Formula & Method & Remark & Energy of a surface-bond-breaking form relative to the ground-state intact form [eV] \\
\hline
Ni_6 cluster on clean Si-Co-Si-trilayer-terminated CoSi$_{2}$(111) & r2SCAN+rVV10 & this method missed its lab check; reactions weren't searched for, so a lower one may exist & -0.49 \\
supported Mn3 cluster on low-cristobalite SiO$_{2}$(101) covered with OSiMe3 at 2.4 groups/nm² and OH at 2.4 groups/nm² & r2SCAN+rVV10 & this method missed its lab check; reactions weren't searched for, so a lower one may exist & -3.76 \\